Within r2SCAN+rVV10, CaCu2O3 (Pmmn) is found to have a density of states N(E) averaged over approximately E_F ± 0.4 eV of 0.274 states/eV per atom.
Within WC, LaY2Lu3N6 (C2/m) (remark: doubtful: it includes the strain energy of another functional's geometry) is found to have a mixing energy relative to LaY5N6 and LaLu5N6 in the C2/m structure of 7.484 meV/atom.
Within GGA-PBEsol, TiAu2Ga (P4/mmm) is found to have a total magnetic moment per atom of 0.18 μB/atom.
The (101) surface plane of Y3Ge2 (P4/mbm) (5.5 Å thin film) was studied in GGA-PBEsol, where its density of states N(E) averaged over approximately E_F ± 0.2 eV equals 1.188 states/eV per atom.
The (110) surface plane of Ta2MnFe (P4/mmm) (6.4 Å thin film) was studied in r2SCAN meta-GGA, where its calculated energy gap equals 0.00 eV.
KNaLaNbO5 (P4/nmm) was studied in r2SCAN meta-GGA, where its calculated energy gap equals 4.05 eV.
The (110) surface plane of NaBa2RuO6 (Fm-3m) (8.7 Å thin film) was studied in GGA-PBEsol, where its density of states N(E) averaged over approximately E_F ± 0.2 eV equals 0.472 states/eV per atom, its spin polarization near the Fermi level equals 69.47 % and its largest atomic spin magnetic moment equals 0.730 Bohr magnetons.
Na3InP2O8 (C2/m) was studied in GW (G0W0@r2SCAN), where its calculated largest energy gap near the Fermi level equals 6.368 eV and its calculated E_LUMO − E_HOMO equals 6.368 eV.
A (101)-oriented slab of Ca3La4 (~11 Å thick ({771} of the parent cubic lattice), outermost Ca replaced by Li) was studied in r2SCAN meta-GGA, where its density of states N(E) averaged over approximately E_F ± 0.2 eV equals 1.242 states/eV per atom.
Within r2SCAN meta-GGA, a (11-20) film of Mg2LaZn2Sn2 (about 9 Å thick (on the ordered crystal's own axes)) is found to have an electron work function of 3.88 eV.
Within GGA-PBEsol, a neutral Sb-on-Sc antisite in ScPd6Sb (P4/mmm) (32-atom cell) is found to have a density of states N(E) averaged over approximately E_F ± 0.4 eV of 0.406 states/eV per atom.
The (010) surface plane of PbSnSTe (P21/m) (8.6 Å thin film) was studied in GGA-PBEsol (remark: doubtful: this method may have relaxed the cell to another structure than the given one), where its ionization potential equals 4.52 eV.
Within GGA-PBEsol, the (100) surface plane of Nb2RhCo2 (P4/mbm) (6.7 Å thin film) is found to have an electron work function of 4.15 eV.
Ta substituting for Hf (site 2 of 3) in Hf3TiIn (Cmcm) (8.33% Ta) was studied in r2SCAN meta-GGA, where its lattice parameter a equals 4.121 Å, its b lattice parameter equals 22.87 Å, its unit cell dimension c equals 4.404 Å, its average distance from the impurity site to the 12 nearest atoms equals 3.062 Å and its ΔV_atom/V_atom equals -1.121 %.
Within r2SCAN meta-GGA, Sr2UCoO6 (Fm-3m) is found to have a formation energy from the elements of -2.86 eV/atom.
The Ag_Au defect in ordered K1.5Na0.5AuBi (Pm) (doped with 25% silver) was studied in revTPSS, where its calculated largest energy gap near the Fermi level equals 0.723 eV and its calculated E_LUMO − E_HOMO equals 0.723 eV.
Within r2SCAN meta-GGA, the (11-20) surface plane of ordered Cd0.25Zn0.75Te (R3m) (8.7 Å thin film) is found to have a surface formation energy of 0.27 J/m².
Within GGA-PBEsol, the V_Sc (q = 0) defect (7-fold site) in Sc3Ge4 (Cmcm) (supercell of 42 atoms) is found to have a density of states N(E) averaged over approximately E_F ± 0.4 eV of 0.448 states/eV per atom.
The (11-20) surface plane of CoPd4Ni3 (P3m1) (3.9 Å thin film) was studied in r2SCAN meta-GGA, where its calculated energy gap equals 0.00 eV.
Within r2SCAN meta-GGA, the (110) surface plane of NaLiZnSe2 (C2/m) (7.6 Å thin film) is found to have a surface formation energy of 0.55 J/m².
The (11-20) surface of Al3B2As5 (R3m) (7.5 Å film) was studied in r2SCAN+D3(BJ)-ATM, where its ionization potential equals 5.38 eV.
Within r2SCAN+D3(BJ)-ATM, Zn6S5Te (C2) is found to have an electron effective mass m* of 0.19 m_0.
Within HSE06 hybrid DFT, the Pd_Mn defect in orthorhombic MnAl6 (1/6 substitution) is found to have a density of states N(E) averaged over approximately E_F ± 0.4 eV of 0.225 states/eV per atom.
Within GGA-PBEsol, the In_i (q = 0) defect in TlHgInCl6 (P312) (relative to the pure elements, supercell of 27 atoms) is found to have a formation energy of 0.35 eV.